Calculated properties

PBEsol ΔSCF on r²SCAN+rVV10 geometries run on hydroxylated (0001) slab of wurtzite ZnO (bridging OH: 5.6 nm⁻²), surface Zn atom (bonded to 3 O, and to N of the adsorbate; 1.2 Å below the adsorbate-free surface's top heavy atom; one of 2 alike) beside intact adsorbed SiMe2(NMe2)2, adsorbed at a surface density of 0.92 × 10¹⁴ per cm² (remark: its lab check passed, but had no case like this; the slab has an unscreened polarization field; the slab's own field lowers the top's lines by roughly 0.2 eV against the substrate's; a bond of the surface opens) finished: core-level Zn 2p3/2 binding-energy shift (relative to the substrate's own line) = 0.14 eV